Simulation summary

clean (0001) face of Al$_2$O$_3$ in the alpha phase, Cl atom (in Cl2OW; bonded to W) of reacted WOCl4 (split into Cl2OW (on Al and O) and 2 × Cl (on Al)), surface concentration Γ = 0.73 nm⁻² / r2SCAN ΔSCF on r2SCAN+rVV10 geometries (remark: not checked against measurements; other products may be lower) / initial-state contribution to the Cl 2p3/2 core-level shift relative to Cl bonded to W in gas-phase WOCl$_4$ -0.87 eV
TMS-functionalized α-cristobalite SiO$_2$(101) with 2.4 O-TMS and 2.4 OH per nm², Cl atom (bonded to Mo; one of 3 alike) of intact adsorbed MoCl5, surface concentration Γ = 0.61 nm⁻² / r2SCAN ΔSCF on r2SCAN+rVV10 geometries (remark: not checked against measurements; one of several forms of this termination) / initial-state contribution to the Cl 2p3/2 core-level shift relative to Cl bonded to H in gas-phase HCl -0.04 eV
clean TiN(100) surface, Cl atom (bonded to Mo, and to Ti of the surface; one of 3 alike) of intact adsorbed MoOCl4, surface concentration Γ = 0.86 nm⁻² / r2SCAN ΔSCF on r2SCAN+rVV10 geometries (remark: not checked against measurements; partly dissociated, with a bond stretched by over 18%; may be in another magnetic state) / Cl 2p3/2 BE shift, initial-state part (adsorbate-free surface WF added, reference: Cl bonded to Mo in gas-phase MoOCl$_4$) -2.34 eV